At the DFT (PBE) level, a (10-10)-oriented NiAs-type PtSb surface (space group P6<sub>3</sub>/mmc) (7.3 Å thick) shows a surface energy per unit area of 0.59 J m-2.